Calculated properties

| Crystal | Space group | System | Method | Cleavage energy [J/m²] |
|---|---|---|---|---|
| WMo2Se3Te3 | Cm | 2D sheet, 2L | PET-OMat-S+D3(BJ) (machine-learned potential) | 0.59 |